Calculated properties

substrate-free Hf0.5Zr0.5O2 film with a thickness of 8 cation layers, cut parallel to the (110) plane of the polar Pca21 crystal, polar axis c, Hf and Zr in alternate planes, at -1.5% biaxial strain, bare by HSE06 on r2SCAN+rVV10 geometries (remark: not checked against measurements; the k-mesh can miss a band edge) → energy from the valence band maximum to the vacuum level (average of both surfaces) 6.35 eV, EA (average of both surfaces) 1.36 eV, theoretical bandgap energy (counting any surface states) 4.99 eV
m-ZrO2 (110) slab in vacuum (P21/c, 10 cation layers), bare by one-shot HSE06 on r2SCAN+rVV10 orbitals and geometries (remark: this method missed its lab check; the k-mesh can miss a band edge) → IP (bulk VBM, average of both sides) 6.83 eV